Task: estimate the DD-RSH-CAM result for scandium replacing aluminum (Sc(Al)) in Al₈SbAs₇ (F4̄3m, #216) (ordered-alloy host, Wyckoff position 16e, coordinated by 4 As atoms (mean bond length 2.48 Å)).
Answer: closest scandium–arsenic distance, charge state 0 2.61 Å and displacement of Sc from the lattice site in charge state 0 0.04 Å